Simulation summary

We ran rev-vdW-DF2 on CH$_{3}$OH on the Ru(10$\bar{1}$5) surface at a p-cymene precoverage of 0.6 molecules nm⁻² (1.69 nm² cell, cymene: p-cymene) (remark: this method missed its lab check on clean surfaces; the search may have missed a lower arrangement of the layer; the clean surface's cell may differ in width) and found that its ΔΔE_ads vs. clean surface (positive = weaker binding) is 0.08 eV.
We ran rev-vdW-DF2 on N2O adsorbed on Ir(111) precovered with 9.7 O per nm² (1.03 nm² cell) (remark: this method missed its lab check on clean surfaces; the search may have missed a lower arrangement of the layer; it binds differently on the clean surface) and found that its ΔΔE_ads vs. clean surface (positive = weaker binding) is 0.34 eV.
We ran r2SCAN+rVV10//rev-vdW-DF2 on Al(CH$_{3}$)$_{3}$(ads) on Al-precovered Rh(111) with an Al areal density of 11.9 × 10^14 cm⁻² (1.01 nm² of surface per periodic cell) (remark: the same calculation in rev-vdW-DF2 missed its lab check on clean surfaces; an adsorbed state may be short-lived; the search may have missed a lower arrangement of the layer; the slab's lower magnetic state isn't used; it binds differently on the clean surface) and found that its ΔΔE_ads vs. clean surface (positive = weaker binding) is 2.01 eV.